First-principles data

[DFT-PBEsol] C54-titanium disilicide, (001) facet, 4.3 Å film: surface energy = 2.07 J m⁻²
[DFT-PBE] RuSeTe [Pmn21, no. 31], (100) facet, 3.9 Å film: surface energy = 0.80 J m⁻²